Calculated properties

Crystal  Case  Method  Remark  Work function change upon coating [eV]
clean Ir(111)  ordered monolayer of the amine C10H6F17N (R-NH2 → RNH2*, R = 1H,1H,2H,2H-perfluorodecyl), grafting density 2.24 molecules/nm², 1 per simulation cell  BEEF-vdW on rev-vdW-DF2 geometries  this kind of calculation missed its lab check; such changes were mostly too negative  -1.29